Task: estimate the r2SCAN+rVV10 result for the reaction HF(g) → HF(surface, split or whole) on initially bare hexagonal La2O3(0001), after adsorbing 1.7 HF per nm² (1.20 nm² cell) (remark: not checked against measurements; a rebuilt layer, which a real surface needn't reach).
Answer: cumulative average reaction energy up to this coverage, starting from zero -1.90 eV and average reaction energy from 0.8 per nm² to this coverage -2.10 eV

Task: estimate the HSE06 hybrid DFT result for C on Al's site next to Zr on Al's site in alpha-Al2O3 (R-3c) (charge +1, spin 1/2, about C3 symmetry, nucleus: Al with 6 O at 1.84 to 1.96 Å, 2.96 Å from the atom with the most spin, mean of 3 alike) (remark: this charge is never the stable one; the isotropic part lacks core polarization).
Answer: ²⁷Al principal hyperfine constant A<sub>ii</sub> (smallest in magnitude) 4.32 MHz, intermediate-magnitude principal value of the ²⁷Al hyperfine tensor 4.73 MHz and principal ²⁷Al hyperfine coupling of largest magnitude 7.34 MHz

Task: estimate the r2SCAN ΔSCF on HSE06 geometries result for a Zr atom (bonded to 1 H at 1.83 Å and 4 O at 1.97 to 2.18 Å; bonded to the added H; 1.1 Å into the amorphous SiO2 from the SiO2/ZrO2 interface nearest the channel's upper face) at interstitial H (charge -1; 2.7 Å into the amorphous SiO2 from the SiO2/ZrO2 interface nearest the channel's upper face) in a stack of ZrO<sub>2</sub> on SiO<sub>2</sub>/Si(001) (remark: atoms' shifts narrowly missed their lab check; one small model of the interface; a final state kept from drawing electrons into an empty level; includes this model's interface dipole).
Answer: Zr 3d CLS vs. mean BE inside defect-free a-ZrO<sub>2</sub> -0.23 eV

Q: What does r2SCAN meta-GGA give for GaP (F-43m) with S on 3.12% of the P sites (7.7×10²⁰ cm⁻³) (periodic array of neutral dopants, at the undoped r2SCAN lattice, no spin-orbit coupling) (remark: not checked against measurements)?
A: The change in VBM energy due to doping, with the host atom cores as reference is -0.069 eV, the spectral weight P<sub>Km</sub>(k) of the valence band edge state is 98 %, the proportion of the VBM wavefunction residing on S is 1.4 %, the ΔE<sub>CBM</sub> (doped minus undoped, host cores aligned) is -0.064 eV, the remaining spectral weight at the bottom of the conduction band is 86 % and the S contribution to the conduction band minimum is 4.1 %.

Q: What does r2SCAN+rVV10 give for a 3-atom Cu cluster on the clean TiSi<sub>2</sub> (C54) (001) surface (most stable isomer identified, with any surface reaction) (remark: this method missed its lab check; may include a change of the surface itself; it reacts with the surface, and a lower structure may well be missing; the thin slab distorts; the surface is metastable, as it has a lower form)?
A: The cluster binding energy per atom vs. separated adatoms on the surface (positive = bound) is -0.37 eV, the energy per atom relative to the bulk metal is -0.55 eV and the cluster binding energy per atom with respect to atoms in vacuum (> 0 if bound) is 4.69 eV.

Task: estimate the r2SCAN meta-GGA result for a Ga atom (neighbours O at 1.79, 1.81, 1.89 and 1.92 Å; nearest metal Zn at 2.66 Å) in amorphous In-Ga-Zn oxide (In:Ga:Zn = 5:1:6) (defect-free, quenched sample 6) (remark: not checked against measurements; a learned potential made the glass).
Answer: initial-state chemical shift of the Ga 1s binding energy from its mean in the defect-free film -0.23 eV

Q: What does HISS give for the complex formed by a H interstitial defect and interstitial O (H<sub>i</sub>–O<sub>i</sub>) in baddeleyite-type hafnium dioxide (overall spin moment 1 μB when the defect charge is -2, 0 μB when it is -3, metastable arrangement when it is -2) (remark: one charge is never the lowest (negative U); the pair isn't bound at some charges; the host also self-traps holes; such values missed their lab check)?
A: The vertical emission energy for radiative hole capture at charge state -3 is 1.68 eV and the vertical optical ionization energy, hole to the valence band, initial charge state -2 is 5.59 eV.

Q: What does DD-RSH-CAM give for Ag on Al's site in Al2SbAs (P-4m2) (an ordered alloy)?
A: The shortest Ag–As bond length, q = 0 is 2.57 Å, the off-center distance of the Ag dopant, charge state 0 is 0.14 Å, the shortest Ag–As bond length, q = -1 is 2.57 Å, the off-center distance of the Ag dopant, charge state -1 is 0.14 Å, the shortest Ag–As bond length, q = -2 is 2.57 Å and the off-center distance of the Ag dopant, charge state -2 is 0.15 Å.